Crystal  Symmetry  Case  Method  Remark  Result
SiH3Cl(ad) → SiH3(ad) + Cl(ad) on Co/Si-terminated CoSi(100) precovered with 13.7 × 10¹⁴ Si atoms/cm²  -  1.17 nm² cell  harmonic transition-state theory on RPBE//rev-vdW-DF2  the reactant is unbound in this method, so this means little  log10 of the forward rate coefficient in s⁻¹ at 200 °C 3.4; log10 of the forward rate coefficient in s⁻¹ at 300 °C 4.8; log10 of the forward rate coefficient in s⁻¹ at 400 °C 5.7
a free-standing (001) film of 6 cation layers cut from monoclinic (P21/c) ZrO2  -  2×1 cell, bare, doped with 2 Ga for Zr and 1 O vacancy per 54 Å² cell, dopants in the outermost cation layer  r²SCAN+rVV10  not checked against measurements; the k-mesh can miss a band edge  E_vac − E_VBM at the surface closest to the dopants 7.86 eV; IP (far surface) 7.89 eV; electron affinity (E_vac − EC), near-dopant face 3.83 eV; depth of the conduction band minimum below the vacuum level of the far face 3.86 eV; calculated band gap (counting any surface states) 4.04 eV
aqueous-phase hydrolysis of the Si-C linkage by H3O⁺ in the Si(OH)3-CH3 cluster representing a low-κ organosilicate dielectric  -  2 further explicit waters, etchant at 1 mol/L, dissociative path  ωB97M-V/C-PCM//B3LYP-D4  this method missed its lab check; the change with temperature is unreliable; probably too high, as the hydronium must stay beside the bond  base-10 logarithm of the per-bond Eyring rate in s⁻¹ at 80 °C and an etchant concentration of 1 mol L⁻¹ -12.0; base-10 logarithm of the per-bond Eyring rate in s⁻¹ at 160 °C and an etchant concentration of 1 mol L⁻¹ -8.9
single Au atom adsorbed on Rh(100)  -  -  RPBE  the same calculation in r2SCAN+rVV10 missed its lab check on barriers  activation energy for adatom hopping along the easiest direction 0.467 eV
a-In–Ga–Zn–O with cation ratio In:Ga:Zn = 4:1:1  -  In atom (bonded to 5 O; 3.98 Å from the defect) at an O vacancy holding one H (charge +1; as H on metal; the missing O was bonded to 3 In; nearest metals In at 2.1 Å, In at 2.2 Å, In at 2.2 Å, In at 3.0 Å and In at 3.5 Å)  HSE06 on r²SCAN geometries  such values missed their lab check, which had only other elements; a learned potential made the glass; the sign means little, as η is near 1  C_Q(¹¹⁵In) 185 MHz
alpha-quartz silicon(IV) oxide  -  Hf substitutional on Si adjacent to a P substitutional on Si (HfSi–PSi), charge 0, spin 1/2, about C1 symmetry, nucleus: Si with 4 O at 1.60 to 1.63 Å, 3.14 Å from the atom with the most spin  hybrid DFT (HSE06)  this charge is never the stable one; the isotropic part lacks core polarization  ²⁹Si HFC Axx (principal value of smallest magnitude) -4.81 MHz; intermediate-magnitude principal value of the ²⁹Si hyperfine tensor -5.61 MHz; largest-magnitude principal component of A(²⁹Si) -10.9 MHz
bixbyite diindium trioxide  -  N in an interstitial position (N_i), net spin 2 μB at charge +1 and 1 μB at charge 0  hybrid DFT (HSE06)  -  mass-weighted lattice relaxation ΔQ between the +1 and 0 charge states 2.60 amu^½ Å; largest single-atom relaxation between charge states +1 and 0 0.12 Å
rutile germanium(IV) oxide  P4_2/mnm, tetragonal  Al substitutional on Ge adjacent to an Al substitutional on Ge (AlGe–AlGe), in its lowest form at each charge  DD-r²SCAN  not checked against measurements  Ω_rel for q = -1 with EF at the valence-band maximum 0.4 Å3; relaxation volume for q = -1, EF at the CBM -7.9 Å3
SiH3N(CH3)2 adsorbed on Si-terminated CoSi2(111) carrying 3.4 preadsorbed C2H5C5H4 per nm²  -  1.49 nm² cell  rev-vdW-DF2  this method missed its lab check on clean surfaces; the layer has a lower arrangement that the search missed; the clean surface's cell may differ in width; it binds differently on the clean surface  adsorption energy penalty vs. the clean surface (positive = weaker binding) 0.61 eV
gaseous SiH(OEt)2  -  name: diethoxohydridosilicon  G0W0@ωB97X-D3(BJ)//ωB97X-D3(BJ)  not checked against measurements  binding energy of occupied level 13, counted from the highest, with levels of like energy grouped 15.0 eV; binding energy of occupied level 14, counted from the highest, with levels of like energy grouped 16.4 eV; binding energy of occupied level 15, counted from the highest, with levels of like energy grouped 16.7 eV; binding energy of occupied level 16, counted from the highest, with levels of like energy grouped 18.1 eV; binding energy of occupied level 17, counted from the highest, with levels of like energy grouped 20.7 eV; binding energy of occupied level 18, counted from the highest, with levels of like energy grouped 24.3 eV
Sb2Te3 (diantimony tritelluride)  -  Sb recoil, tetradymite structure, bonded to 6 Te, 140-atom cell at 0 K, at r2SCAN+rVV10's lattice, kicked about 3° off [0001], 53° from pointing at a bonded neighbour, on a line that passes 2.2 Å from the Te atom 4.8 Å ahead, one trajectory after a recoil of 4.38 eV  DFT (r2SCAN)  not checked against measurements  highest potential energy of any trajectory frame, referenced to the ideal crystal 3.58 eV
a free-standing (101) film of 6 cation layers cut from tetragonal (P42/nmc) HfO2  -  indexed on a 3.6 × 3.6 × 5.2 Å cell, with 2 H2O taken up on each face, doped with 1 Ti for Hf per 45 Å² cell, dopants in the outermost cation layer at the face with the lower vacuum level before doping  r²SCAN+rVV10  not checked against measurements; includes the doped film's leaving its phase; sensitive to the arrangement of H  ΔE_vac(doped) − ΔE_vac(undoped), both taken as the originally higher-E_vac face minus the originally lower one 1.66 eV
cubic Y2O3  Ia-3  vacancy of O next to a vacancy of Y, charge 0, spin 1/2, on the Y site with 6 O at a mean 2.28 Å, about C1 symmetry, nucleus: O with 3 Y at 2.14 to 2.19 Å, 3.27 Å from the atom with the most spin  r²SCAN on HSE06 geometries  this charge is never the stable one; in a test radical the isotropic part was over 25% off the all-electron value  ¹⁷O isotropic hyperfine coupling constant -5.03 MHz; anisotropic ¹⁷O hyperfine coupling constant b (A∥ = a + 2b) -5.37 MHz
a-In-Ga-O (cation ratio In:Ga = 1:5)  -  Ga atom (bonded to 4 O; 2.31 Å from the defect) at interstitial H (charge -1; as a hydroxyl; nearest metals Ga at 2.3 Å, Ga at 2.5 Å, Ga at 2.6 Å, Ga at 2.7 Å and Ga at 2.7 Å)  HSE06 on r²SCAN geometries  such values missed their lab check; a learned potential made the glass; metals trap two of the electrons, and in HSE06 such forms are almost never as stable as charge +1; includes a lasting rearrangement of the glass  nuclear quadrupole coupling constant C_Q of ⁷¹Ga -23.3 MHz
a-In–Ga–Zn–O with cation ratio In:Ga:Zn = 2:1:2  -  Zn atom (neighbours O at 1.95, 1.95, 2.01 and 2.08 Å; nearest metal Zn at 3.18 Å; 2.48 Å from the defect) at interstitial H (charge +1; as a hydroxyl; nearest metals Zn at 2.5 Å, Zn at 2.5 Å, Ga at 2.5 Å, In at 2.7 Å and In at 3.2 Å)  HSE06 on r²SCAN geometries  such values missed their lab check; a learned potential made the glass  ⁶⁷Zn NMR quadrupolar coupling parameter C_Q -23.1 MHz; ηQ 0.40
the reaction RuOF4* → RuOF3* + F* on Ru(0001) precovered with 7.9 NH per nm²  -  1.02 nm² cell  optB88-vdW//rev-vdW-DF2  the same calculation in rev-vdW-DF2 missed its lab check on clean surfaces' barriers; the barrier may be too high, as the path starts above the reactants' lowest state; the layer rearranges into a higher form than its reference, and a lower one may exist  transition-state energy relative to the gas-phase reactant -3.65 eV; ΔEa,app (covered − clean), with gas-phase reference states 0.79 eV
H-covered AlN(0001)  -  reaction AlCH3(g) + H* → AlH(CH3)* (insertion in a surface bond) at a surface Al atom, H on three top atoms in four, 1.00 nm² cell  ωB97M-V//r²SCAN+rVV10  not checked against measurements  E_ads before reaction (negative = bound) -2.95 eV; energy of the product relative to the separated reactants -2.68 eV
reaction Ir(EtCp)* + O* → Ir(cyclo[C(CH2CH2)CHCHCHCH])* + OH* on Ir(100)  -  -  optB88-vdW//rev-vdW-DF2  the same calculation in rev-vdW-DF2 missed its lab check  barrier height from the separately adsorbed reactants 1.21 eV
MgO  Fm-3m  Li on Mg's site, charge +1, spin 1, about Cs symmetry  hybrid DFT (HSE06)  HSE06, which gave the structure, may spread the hole too far  summed spin population Σρ(Li) -0.01 electrons; summed spin population Σρ(Mg) -0.06 electrons; summed spin population Σρ(O) 2.07 electrons
β-Ga2O3  C2/m  C on O's site next to S on O's site, charge 0, on the O site with 3 Ga at 1.84 to 1.94 Å  DFT (r2SCAN)  such values missed their lab check  mean initial-state O 1s binding energy shift of 4 atoms at 2.7 Å from the defect centre, relative to the pristine crystal -0.28 eV; mean initial-state O 1s binding energy shift of 2 atoms at 3.4 Å from the defect centre, relative to the pristine crystal -0.21 eV; mean initial-state O 1s binding energy shift of 2 atoms at 3.7 Å from the defect centre, relative to the pristine crystal -0.04 eV
gaseous Fe(CO)4(PF3)⁻  -  doublet, anion of: tetracarbonyl(trifluorophosphine)iron  ωB97X-D3(BJ)  the ion is at best metastable  largest angle subtended at Fe by C and P 120 °
initially unpassivated InP(110) with hydrogen adsorbed to an areal density of 10.9 atoms/nm²  -  reaction 1/2 H2(g) → H(surface), 1.47 nm² cell  (RPA+rSE)@PBEsol//r²SCAN+rVV10  r2SCAN+rVV10 missed its lab check on metals; a rebuilt layer, which a real surface needn't reach  average reaction energy from zero to this coverage -0.04 eV
a-In–Ga–Zn–O with cation ratio In:Ga:Zn = 1:3:2  -  O atom (bonded to 1 In and 2 Ga; 3.61 Å from the defect) at interstitial H (charge +1; as a hydroxyl; nearest metals Zn at 2.2 Å, Zn at 2.4 Å, In at 2.6 Å, Zn at 2.6 Å and Ga at 2.9 Å)  DFT (r2SCAN)  such values missed their lab check; a learned potential made the glass  electric quadrupole coupling constant C_Q of the O-17 nucleus 5.73 MHz; ηQ 0.31
F-terminated m-ZrO2(-111) (18.0 F nm⁻²)  -  reaction Zr(NMe2)3* + F* → Zr vacancy + ZrF(NMe2)3(g) at a top Zr atom (originally bonded to 6 F; already out on the surface, 6.4 Å from its lattice site), in a rebuilt form of the surface, 1.33 nm² cell  HSE06-D3(BJ)//r²SCAN+rVV10  not checked against measurements; the last uptake includes an O atom's return to its site; the surface has many rebuilt forms, and lower ones may exist; the surface is metastable, as it has a lower form  desorption energy of the etching product 2.92 eV
a-In-Zn-O (cation ratio In:Zn = 1:3)  -  O atom (bonded to 2 In and 2 Zn at 2.03 to 2.28 Å), defect-free, quenched sample 6  r²SCAN with semicore states  such values missed their lab check; a learned potential made the glass  electric quadrupole coupling constant C_Q of the O-17 nucleus 2.34 MHz
alpha-aluminum(III) oxide  -  Li substitutional on Al (LiAl), charge -1, spin 1/2, about C1 symmetry, nucleus: O with 3 Al at 1.79 to 1.90 Å and 1 Li at 1.90 Å, 2.95 Å from the atom with the most spin  hybrid DFT (HSE06)  -  ¹⁷O isotropic hyperfine coupling constant -2.52 MHz; anisotropic ¹⁷O hyperfine coupling constant b (A∥ = a + 2b) -3.67 MHz; ¹⁷O quadrupole coupling constant 2.88 MHz; quadrupolar asymmetry parameter ηQ 0.36; Voronoi atomic spin population ρ 0.019 electrons; site-projected net spin of s character (PAW sphere) 0.001 electrons
gas-phase abstraction Rh(MeCp)(chd) + CH3 → Rh(cyclo[C(CH2)CHCHCHCH])(chd) + CH4  -  chd: 1,3-cyclohexadiene  ωB97X-D3(BJ)  -  Rh Hirshfeld charge (first product) 0.33 e; d(C–H) of the new bond in the second product 1.10 Å; Mayer's bond order for the new carbon-hydrogen bond in the second-listed product 1.00; net charge on C in the second product from Hirshfeld population analysis -0.17 e
3C-carborundum  -  Fe substitutional on C (FeC), charge +3, 3 unpaired electrons, Fe relaxed off the site, like an interstitial beside a vacancy, no free-carrier scattering  r²SCAN + T-matrix and Boltzmann transport  this method missed its lab check on dopants that give free carriers; the defect's scattering is probably a little low; leaves out scattering by the defect's spin or reorientation; may not be converged in the phonon mesh; rough, as it's largely extrapolated to long waves  lattice thermal conductivity (LTC) with 1 × 10^21 defects/cm^3 at room temperature 71.6 W/m-K
gaseous thiophene  -  -  G0W0@ωB97X-D3(BJ)//ωB97X-D3(BJ)  -  binding energy of occupied level 1, counted from the highest, with levels of like energy grouped 9.0 eV; binding energy of occupied level 2, counted from the highest, with levels of like energy grouped 9.4 eV; binding energy of occupied level 3, counted from the highest, with levels of like energy grouped 12.2 eV; binding energy of occupied level 4, counted from the highest, with levels of like energy grouped 13.2 eV; binding energy of occupied level 5, counted from the highest, with levels of like energy grouped 13.5 eV; binding energy of occupied level 6, counted from the highest, with levels of like energy grouped 13.7 eV
monoclinic InGaZnO4 (indium gallium zinc oxide)  P2/m, monoclinic  antisite Ga on the Zn sublattice adjacent to a Zn-site vacancy (GaZn–VZn), with its cations ordered, net spin 1 μB at charge +2 and 0 μB at charge +1  HSE06 + one-dimensional multiphonon theory  one charge is never the lowest (negative U); depends on where the coupling is taken; such values missed their lab check badly, and real capture can be far faster  direct NMP hole capture cross section, 300 K, charge state +1 1.2e-18 cm²; direct NMP hole capture cross section, 150 K, charge state +1 1.2e-19 cm²; direct NMP hole capture cross section, 450 K, charge state +1 3.4e-18 cm²; hole capture coefficient Cp at room temperature by direct multiphonon capture, initial charge state +1 9.9e-12 cm³/s; activation energy of the hole capture cross section near 300 K for charge state +1 0.07 eV
cubic zinc telluride  -  Sn substitutional on Zn (SnZn), net spin 1 μB at charge +1 and 0 μB at charge 0  hybrid DFT (HSE06)  such energies were too low in their lab check  vertical emission energy for radiative capture of an electron by the defect in charge state +1 0.92 eV; vertical absorption energy for exciting an electron from the defect at charge 0 to the conduction band 1.45 eV; vertical transition energy for radiative hole capture, initial charge state 0 0.79 eV; vertical photoionisation energy for hole release from charge state +1 1.33 eV
BN  F-43m  Ti on B's site, charge 0, spin 1/2, about D2d symmetry, nucleus: B with 4 N at 1.56 Å, 3.62 Å from the atom with the most spin, mean of 2 alike  DD-PBE0 on HSE06 geometries  -  ¹¹B Fermi contact term A_iso 0.00 MHz; ¹¹B anisotropic hyperfine constant b (A∥ = a + 2b) 0.51 MHz; ¹¹B quadrupolar coupling constant CQ -0.05 MHz; Voronoi atomic spin population ρ 0.000 electrons